DFT results

Formula & Case & Method & Remark & Result \\
\hline
Si(OH)3-NHSiH3 + HF reaction in water (Si–N bond breaking, silicon nitride cluster model) & no additional explicit H2O molecules, 1 mol/L etchant, associative route & B3LYP-D4/C-PCM & this method missed its lab check; ωB97M-V's Si-N barriers are far below those from measured etch rates & free energy difference at 25 °C between the two points that fix the ωB97M-V barrier (upper minus lower) 50.2 kJ mol⁻¹ \\
bare Ta(110) & ordered monolayer of the alcohol C18H38O (R-OH → RO* + ½ H2, R = octadecyl), 4.35 molecules per nm², 1 per cell & rev-vdW-DF2 & this kind of calculation missed its lab check; such changes were mostly too negative & overlayer-induced change in work function ΔW -2.39 eV \\